Calculated properties

r2SCAN run on wurtzite AlN [P63mc], B on the Al site next to Be on the Al site (BAl–BeAl), charge -1, atom: B with 4 N at 1.62 to 1.73 Å, part of the defect finished: Bader charge of B (ground state) = 2.13 e
r2SCAN run on cubic BP, Ni at an interstitial site (Ni_i), charge state +1, 1 unpaired electron finished: distance from Ni to B (the 4 nearest B) = 2.05 Å, distance from Ni to P (the 2 nearest P) = 2.33 Å, distance from Ni to P (the 3rd to 6th nearest P) = 2.34 Å
RPBE run on 2H-WS2 [P63/mmc], N on the S site (NS), 2H polytype, at the measured lattice, charge -1, C3v symmetry, local vibrational mode: the highest of 3 finished: harmonic wavenumber = 580 cm-1
r2SCAN on r2SCAN+rVV10 geometries run on isolated slab with 6 metal-atom layers built from bulk ferroelectric Pca21 HfO2 in the (100) orientation, neodymium substituted for hafnium in the second cation layer, 2 Nd and 1 oxygen vacancy per 51 Å² (1×2) cell, bare surfaces, polar axis along c (remark: not checked against measurements; the doped film is only metastable) finished: solution energy (taking up hexagonal Nd2O3 and giving off monoclinic HfO2) = 0.650 eV per Nd, change on doping in the vacuum-level step (face near the dopants minus far face) = -0.96 eV